DFT results

Task: estimate the PBEsol ΔSCF on r2SCAN+rVV10 geometries result for a C atom (in C4H10N; bonded to 3 H and C; C-C 1.52 Å) of reacted Hf(NEt2)4 (split into C12H30HfN3 (on O) and C4H10N (on Mo)) on half-monolayer (2×1) phase of O in triply coordinated sites on Mo(110) (at a coverage of 0.55/nm²) (remark: its lab check passed, but had no case like this; other products may be lower).
Answer: C 1s core-level binding energy (CLBE, Fermi-level reference, aligned to one measured peak) 284.58 eV